Computed values

Crystal & Symmetry & Functional & Theoretical band gap [eV] \\
\hline
Na$_3$BrCl$_2$ & P$\bar{3}$m1, no. 164 & HSE & 5.5 \\